First-principles data

With rev-vdW-DF2//r²SCAN+rVV10, we obtain for Si2H6 on the clean wurtzite ZnO(10-10) surface (coverage 0.75 per nm², reacted: split into Si2H4 (on O and Zn) and 2 × H (on Zn), 2 Si-H bonds opened) (remark: not checked against measurements; other products may be lower) a reactive adsorption energy from the gas (negative if exothermic) of -2.23 eV.